Simulation summary

Crystal & Case & Functional & Remark & Change in the mean binding-energy difference O 1s less In 3d (relative to crystalline In2O3) [eV] & Change in the mean binding-energy difference O 1s less Ga 2p (relative to crystalline β-Ga2O3) [eV] & Change in the mean binding-energy difference O 1s less Zn 2p (relative to crystalline ZnO) [eV] \\
\hline
a-In–Ga–Zn–O with cation ratio In:Ga:Zn = 1:2:1 & melt-quench model no. 6, without defects & r2SCAN ΔSCF & such values missed their lab check; a learned potential made the glass & 0.20 & -0.28 & -0.33 \\
a-In–Ga–Zn–O with cation ratio In:Ga:Zn = 3:2:1 & melt-quench model no. 5, without defects & LAK ΔSCF on r2SCAN geometries & such values missed their lab check; a learned potential made the glass & 0.10 & -0.32 & -0.36 \\